Calculated properties

CsF2 in I4/mmm, no. 139 | HSE06 | density of states within about 0.2 eV of the Fermi energy: 0.401 states/eV per atom | average electron speed at the Fermi level: 5.769 10⁵ m/s
Ta6NiPt3 in Amm2, +1.5% biaxial strain in the (100) plane, other dimensions held | r²SCAN | density of states within about 0.2 eV of the Fermi energy: 0.781 states/eV per atom | elastic strain energy: 11.76 meV atom⁻¹ | half-trace of the in-plane stress tensor (compression negative): 7.199 GPa
Sc4SiSe3 in I4/mmm, no. 139, ε_[100] = +1%, uniaxial | PBEsol | density of states within about 0.2 eV of the Fermi energy: 0.411 states/eV per atom | elastic strain energy: 1.268 meV atom⁻¹ | applied uniaxial stress (σ > 0 for tension): 1.972 GPa
CsCl-type AlRu, ε_[001] = -3.6%, uniaxial | TASK | density of states within about 0.2 eV of the Fermi energy: 0.681 states/eV per atom | average electron speed at the Fermi level: 6.390 10⁵ m/s | ħω_p (directional average): 8.418 eV | bare in-plane plasma frequency ω_p,ab: 8.336 eV | Drude plasma energy ħω_p along the c axis: 8.580 eV | mean ρ_0 × λ over crystal directions: 5.558 10⁻¹⁶ Ω m²
CuNiSr2As2 in P-6m2, no. 187 | GAM | density of states within about 0.2 eV of the Fermi energy: 0.560 states/eV per atom
zincblende SnGe, under biaxial strain of -2.25% in the (110) plane | rSCAN | density of states within about 0.2 eV of the Fermi energy: 0.017 states/eV per atom | elastic strain energy: 11.81 meV atom⁻¹ | half-trace of the in-plane stress tensor (compression negative): -2.859 GPa
Pt3V in Pm-3m, no. 221, ε_[111] = +1%, uniaxial | PBEsol | density of states within about 0.2 eV of the Fermi energy: 1.077 states/eV per atom | electron spin polarization in an energy window around E_F: 74.05 % | maximum local spin moment: 1.433 μ_B | elastic strain energy: 1.743 meV atom⁻¹ | applied uniaxial stress (σ > 0 for tension): 3.794 GPa; vs observed: unstrained Pt3V (phase not stated): ordered moment 1 μB (for V, 1.7 K, atomically ordered)
Mo2WTaP4 in Amm2, no. 38 | optPBE-vdW | density of states within about 0.2 eV of the Fermi energy: 0.379 states/eV per atom
Pt2MgGa in P4/mmm, on the lattice of Pt2AgGa | LAK | density of states within about 0.2 eV of the Fermi energy: 0.226 states/eV per atom
Nb3W2Al in P4/mmm | LDA+SOC | density of states within about 0.2 eV of the Fermi energy: 0.621 states/eV per atom
ZnNiSrGe2 in I4mm, no. 107 | HSE06 | density of states within about 0.2 eV of the Fermi energy: 0.344 states/eV per atom
Pt3Rh in Pmmm, no. 47 | HSE06 | density of states within about 0.2 eV of the Fermi energy: 1.303 states/eV per atom | average electron speed at the Fermi level: 3.853 10⁵ m/s
AgPtTi in I4mm, no. 107 | HSE06 | density of states within about 0.2 eV of the Fermi energy: 0.306 states/eV per atom | average electron speed at the Fermi level: 5.408 10⁵ m/s | Hill-averaged shear modulus G_H: 63.08 GPa | modulus of elasticity (Hill average): 167.3 GPa | single-crystal elastic constant C11: 221.8 GPa | single-crystal elastic constant C12: 177.9 GPa
NiTiGe in P-62m, no. 189, fixed TiPdGe cell | PBEsol | density of states within about 0.2 eV of the Fermi energy: 0.701 states/eV per atom
W3Mo2C5 in Amm2, no. 38, fixed Ta2W3C5 cell | HSEsol+SOC | density of states within about 0.2 eV of the Fermi energy: 0.129 states/eV per atom
Sr2Cu2Zn in Immm | PBEsol | density of states within about 0.2 eV of the Fermi energy: 0.516 states/eV per atom | Hill-averaged shear modulus G_H: 16.85 GPa | modulus of elasticity (Hill average): 43.35 GPa | ħω_p (directional average): 4.059 eV | mean ρ_0 × λ over crystal directions: 17.37 10⁻¹⁶ Ω m² | Poisson's ratio ν_H in the Hill approximation: 0.286